NNb(0 0 1) (I4₁md), top layer N, then Nb, from the bulk band edges | HSE | electron affinity (EA) 4.72 eV
Al₄CdSSb₄(011̄20) (R3m), top layer Al₄Sb₄, then CdS, from the bulk band edges | HSE | electron affinity (EA) 3.73 eV
MgN₂V(1 1 0) (P2/c), top layer N, then Mg, from the bulk band edges | r²SCAN | electron affinity (EA) 3.79 eV
K₃NbS₄(0 1 0) (Pnma), top layer K, then S, from the bulk band edges | HSE | electron affinity (EA) 1.51 eV